crystal; space group; functional; remark; alloy formation enthalpy from the R3̄m parent compounds CdCN₂ and HgCN₂ [meV/atom]
Cd₂HgC₃N₆; C2/m; SCAN+rVV10; doubtful: the cell and its end members may not have kept one structure; -0.543